- WPt5 (space group P4/mmm): r2SCAN volume 15.4 Å³ per atom
- Os6BSi2 (space group P-62m), at the lattice parameters of Fe6BSi2: SOGGA density of states within about 0.2 eV of the Fermi level 0.530 states/eV per atom
- TiPt2S3Se3 (space group P3m1), -1.6% (0001) biaxial strain: HSE06+D3 lattice constant a 3.510 Å, lattice constant c 17.26 Å, density 6.953 g/cm³, mean distance to the nearest neighbour 2.421 Å, shortest distance from Pt to its first shell of neighbours 2.377 Å, longest distance from Pt to its first shell of neighbours 2.453 Å
- Hf2TeSH2Br2 (space group Pm): SevenNet-l3i5+D3(BJ) (machine-learned potential) formation energy -1.24 eV per atom
- InAl2N3 (space group Amm2): PBEsol volume 11.6 Å³ per atom
- AgCu2GaTe4 (space group Amm2): MS-PBEl (remark: doubtful: it includes the strain energy of another functional's geometry) energy relative to the I-42m order 2.807 meV/atom
- Hg3SSe2 (space group P3m1): HSE12 theoretical smallest direct gap 0.185 eV
- Na3CrH6 (space group C2/m): HSE06 onset of strong absorption (10 per μm) 5.335 eV, reflectance at 589 nm 7.941 %, refractive index at 589 nm 1.785, extinction coefficient at 589 nm 0.000, refractive index at 193 nm 2.017, extinction coefficient at 193 nm 1.259